{"compound": "monoclinic hafnium oxide", "system": "complex formed by Lu at the Hf position and an interstitial Cu atom (Lu_Hf–Cu_i), net charge 0 e", "method": "DFT-r2SCAN", "Bader charge of O (mean over 2 atoms 1.6 Å from the defect's centre) [e]": -1.29, "Bader charge of O (one atom 2.5 Å from the defect's centre) [e]": -1.31, "Bader charge of O (one atom 2.6 Å from the defect's centre) [e]": -1.36, "Bader charge of O (one atom 2.8 Å from the defect's centre) [e]": -1.37, "Bader charge of O (one atom 3.0 Å from the defect's centre, the lower in value of 2 sorts there) [e]": -1.37, "Bader charge of O (mean over 2 atoms 3.0 Å from the defect's centre, the higher in value of 2 sorts there) [e]": -1.31}